Simulation summary

According to PBEsol, the band of the rock of NH2 bonded to Al and Hf (mixed with the antisymmetric Al-N stretch of NH bonded to three Al; one mode per cell) at the reacting site after the step N-H* + N-Hf(NH2)3* → (N)2Hf(NH2)2* + NH3 (earlier: HfCl4 binds at N-H and loses Cl as HCl, then NH3 replaces the grafted group's Cl with NH2, releasing HCl (three times)) on (10-10) surface of AlN with one NH<sub>2</sub> group bonded to each outermost aluminum and one hydrogen atom to each outermost nitrogen (0.9 nm² surface cell) (remark: not checked against measurements; the product may have lower forms; rough, from few k-points) has an absolute IR intensity A per cell (E ∥ surface, both directions summed) of 99 km/mol.

According to PBEsol, the band of the bend of SH bonded to Ge and Hf (the higher in wavenumber of 2 such; one mode per cell) at the reacting site after the step S-H* + HfCl4 → S-HfCl3* + HCl on Ge(100)-(2×1), with one SH and one H on each dimer, and every SH on the same side of the row (1.3 nm² cell) (remark: not checked against measurements; the product may have lower forms; rough, from few k-points) has an absolute IR intensity A per cell (E ∥ surface, both directions summed) of 25 km/mol.

At the PBEsol level, the band of the Si-O stretch of O bonded to two Al and Si (mixed with the bend of OH bonded to two Al; skeletal bend at Si bonded to three C and O; one mode per cell) at the reacting site before the step O-SiMe3* + AlMe3 → O-AlMe2* + SiMe4 (earlier: SiMe3(NMe2) binds at O-H and loses NMe2 as HNMe2) on hydroxylated (0001) surface of α-Al<sub>2</sub>O<sub>3</sub> at a bridging OH coverage of 15.3 nm⁻² (1.4 nm² surface cell) (remark: not checked against measurements) shows an I<sub>IR</sub> per cell (E ⊥ surface) of 95 km/mol.

At the PBEsol level, the band of the rock of CH3 bonded to Ga (the higher in wavenumber of 2 such; 2 modes per cell) at the reacting site after the step Hf-O-H* + GaMe3 → Hf-O-GaMe2* + CH4 (earlier: HfCl4 binds at O-H and loses Cl as HCl, then H2O replaces the grafted group's Cl with OH, releasing HCl (three times)) on α-cristobalite SiO<sub>2</sub>(101) slab bearing 4.9 single silanols (≡Si-OH) per square nanometer of surface (1.6 nm² surface cell) (remark: not checked against measurements; the product may have lower forms; rough, from few k-points) shows an absolute IR intensity A per cell (E ∥ surface, both directions summed) of 84 km/mol.

At the rev-vdW-DF2 level, the band of the twist of NH2 bonded to Hf and Si (mixed with the wag of NH2 bonded to Hf and Si; 2 modes per cell) at the reacting site before the step N-H* + N-HfCl3* → (N)2HfCl2* + HCl (earlier: HfCl4 binds at N-H and loses Cl as HCl) on β-Si<sub>3</sub>N<sub>4</sub>(0001) with NH<sub>2</sub> and NH coverages of 6.0 and 6.0 nm⁻² (1.5 nm² surface cell) (remark: not checked against measurements) shows an I<sub>IR</sub> per cell (E ⊥ surface) of 12 km/mol.

At the PBEsol level, the band of the rock of SiH3 bonded to Si (mixed with the motion of the slab's own bonds; 4 modes per cell) at the reacting site after the step Si2H6(g) → SiH3* + SiH3* (at two neighbouring top atoms (bare Si and bare Si)) on Si(111) surface with all other sites capped by H (1.2 nm² surface cell) (remark: not checked against measurements; the product may have lower forms; rough, from few k-points) shows an absolute IR intensity A per cell (E ∥ surface, both directions summed) of 18 km/mol.

According to PBEsol, the band of the O-H stretch of OH bonded to Ga and In (one mode per cell) at the reacting site before the step O-H* + Si2Cl6 → O-Si(SiCl3)Cl2* + HCl (SiCl3 = trichlorosilyl) on a-InGaZnO<sub>4</sub> (6.9 OH/nm²) (1.2 nm² surface cell) (remark: not checked against measurements; one small patch, and a learned potential made the glass; rough, from few k-points) has an absolute IR intensity A per cell (E ∥ surface, both directions summed) of 37 km/mol.

According to r²SCAN+rVV10, the band of the Si-C stretch of CH3 bonded to Si (mixed with the wag of SiH2 bonded to C and Si; one mode per cell) at the reacting site after the step SiH3CH3(g) → SiH2CH3* + H* (at the two atoms of one dimer (bare Si and bare Si)) on clean Si0.25Ge0.75(001)-2×1 (2.5 nm² cell) (remark: not checked against measurements; the product may have lower forms) has an I<sub>IR</sub> per cell (E ⊥ surface) of 14 km/mol.